{"compound": "B4Zr5", "space_group": "R-3m", "system": "lattice fixed to that of Zr5C4", "method": "DFT (LDA)", "electronic density of states near the Fermi level (within about 0.2 eV) [states/eV per atom]": 0.645}